Simulation summary

crystal; case; theory; remark; piezoelectric coupling coefficient kt^2 [%]
wurtzite Al0.75Sc0.25N with Ga on 16.7% of the cation sites; (0001) film at -2% biaxial strain, one quasi-random Al28Sc12Ga8N48 cell; DFT-LDA; the same calculation in r2SCAN+rVV10 missed its lab check; 7.6
wurtzite AlN co-doped with Zn (16.7% of cation sites) and Hf (16.7% of cation sites); (0001) film at +2% biaxial strain, one quasi-random Al32Zn8Hf8N48 cell; DFT-LDA; the same calculation in r2SCAN+rVV10 missed its lab check; 24.6
Lu-doped wurtzite AlN with Lu on 16.7% of cation sites; (0001) film at -2% biaxial strain, one quasi-random Al40Lu8N48 cell; r2SCAN meta-GGA; the same calculation in r2SCAN+rVV10 missed its lab check; 5.4
Y-doped wurtzite Ga₀.₇₅Sc₀.₂₅N with Y on 8.33% of cation sites; stress-free, one quasi-random Ga32Sc12Y4N48 cell; HSE06 hybrid DFT; not checked against measurements; 11.4
wurtzite Al₀.₆₇Sc₀.₃₃N co-doped with Ca (8.33% of cation sites) and Hf (8.33% of cation sites); stress-free, one quasi-random Al24Sc16Hf4Ca4N48 cell; r²SCAN+rVV10; "this method missed its lab check; functionals disagree widely"; 33.1
wurtzite AlN co-doped with Zn (6.25% of cation sites) and W (2.08% of cation sites); stress-free, one quasi-random Al44Zn3WN48 cell; r2SCAN meta-GGA; the same calculation in r2SCAN+rVV10 missed its lab check; 6.5
In-doped wurtzite AlN with In on 50% of cation sites; stress-free, one quasi-random Al24In24N48 cell; r2SCAN meta-GGA; the same calculation in r2SCAN+rVV10 missed its lab check; 5.1
wurtzite ZnO with Na on 8.33% of the cation sites and Al on 8.33% of the cation sites; stress-free, one quasi-random Zn40Na4Al4O48 cell; r2SCAN meta-GGA; not checked against measurements; 8.8
Sc-doped wurtzite GaN with Sc on 16.7% of cation sites; (0001) film at 0% biaxial strain, one quasi-random Ga40Sc8N48 cell; r²SCAN+rVV10; not checked against measurements; 4.3
La-doped wurtzite AlN with La on 33.3% of cation sites; (0001) film at 0% biaxial strain, one quasi-random Al32La16N48 cell; DFT (PBEsol); the same calculation in r2SCAN+rVV10 missed its lab check; 4.3
wurtzite AlN co-doped with Mg (12.5% of cation sites) and Si (12.5% of cation sites); stress-free, one quasi-random Al36Mg6Si6N48 cell; DFT-LDA; the same calculation in r2SCAN+rVV10 missed its lab check; 8.2
wurtzite AlN with Y on 16.7% of the cation sites; (0001) film at +2% biaxial strain, one quasi-random Al40Y8N48 cell; r²SCAN+rVV10; this method missed its lab check; 14.5
wurtzite AlN co-doped with B (4.17% of cation sites) and Lu (4.17% of cation sites); stress-free, one quasi-random Al44B2Lu2N48 cell; r²SCAN+rVV10; this method missed its lab check; 6.9
wurtzite AlN with Zn on 16.7% of the cation sites and Ti on 16.7% of the cation sites; (0001) film at -2% biaxial strain, one quasi-random Al32Zn8Ti8N48 cell; r²SCAN+rVV10; this method missed its lab check; 3.3
wurtzite GaN co-doped with Ca (4.17% of cation sites) and Zr (4.17% of cation sites); stress-free, one quasi-random Ga44Ca2Zr2N48 cell; r²SCAN+rVV10; not checked against measurements; 2.9
wurtzite AlN co-doped with Ca (8.33% of cation sites) and Si (8.33% of cation sites); (0001) film at +3% biaxial strain, one quasi-random Al40Ca4Si4N48 cell; DFT-LDA; the same calculation in r2SCAN+rVV10 missed its lab check; 18.3
wurtzite AlN with Mg on 12.5% of the cation sites and Sn on 12.5% of the cation sites; stress-free, one quasi-random Al36Mg6Sn6N48 cell; HSE06 hybrid DFT; the same calculation in r2SCAN+rVV10 missed its lab check; 8.5
wurtzite-structure Zn₀.₆₇Mg₀.₃₃O with 2.08% cation-site occupancy by tin and 2.08% charge-compensating metal-site vacancies; stress-free, one quasi-random Zn30Mg16SnO48 cell; HSE06 hybrid DFT; "not checked against measurements; linear only in small strains; functionals disagree widely"; 19.8
Lu-doped wurtzite GaN with Lu on 33.3% of cation sites; stress-free, one quasi-random Ga32Lu16N48 cell; r2SCAN meta-GGA; not checked against measurements; 9.7
In-doped wurtzite AlN with In on 16.7% of cation sites; (0001) film at -1% biaxial strain, one quasi-random Al40In8N48 cell; r²SCAN+rVV10; this method missed its lab check; 4.2
wurtzite AlN co-doped with Sr (25% of cation sites) and Zr (25% of cation sites); stress-free, one quasi-random Al24Sr12Zr12N48 cell; r2SCAN meta-GGA; the same calculation in r2SCAN+rVV10 missed its lab check; 15.1
wurtzite Al0.67Sc0.33N with Y on 8.33% of the cation sites; (0001) film at +1% biaxial strain, one quasi-random Al28Sc16Y4N48 cell; DFT-LDA; the same calculation in r2SCAN+rVV10 missed its lab check; 34.0
wurtzite GaN with Lu on 8.33% of the cation sites; (0001) film at -3% biaxial strain, one quasi-random Ga44Lu4N48 cell; DFT-LDA; not checked against measurements; 0.7
Y-doped wurtzite GaN with Y on 8.33% of cation sites; (0001) film at +2% biaxial strain, one quasi-random Ga44Y4N48 cell; DFT (PBEsol); not checked against measurements; 5.8